Simulation summary

| Formula | Space group | Case | Theory | Remark | Result |
|---|---|---|---|---|---|
| Hf3S5Se | R3 | - | BEEF-vdW | - | mean atomic volume 24.8 Å³/atom |
| intermetallic LaHg$_{3}$Al | I4mm | under biaxial strain of +0.5% in the (001) plane | r²SCAN+SOC | - | mean atomic volume 23.9 Å³/atom |
| InGa$_{3}$AlAs$_{2}$Sb$_{3}$ | Cm | under 3 GPa pressure | CAM-B3LYP | doubtful: the k-points may have missed a band edge, or a crossing of bands | computed band-gap energy 3.77 eV |
| intermetallic Sc$_{3}$MoRu$_{4}$ | P4/mmm | - | SevenNet-0 (machine-learned potential) | - | Voigt–Reuss–Hill shear modulus 42.64 GPa; Young's modulus E in the Hill approximation 118.6 GPa; elastic stiffness coefficient c$_{11}$ 243.8 GPa; elastic stiffness coefficient c$_{12}$ 152.3 GPa; elastic stiffness coefficient c$_{13}$ 150.3 GPa; elastic stiffness coefficient c$_{33}$ 242.6 GPa |